Computed values

According to HSE06, the point defect W_Zr in monoclinic ZrO2 has a net spin moment (charge +2) of 0 μB, a net spin moment (charge +1) of 1 μB, a net spin moment (charge 0) of 2 μB and a net spin moment (charge -1) of 3 μB.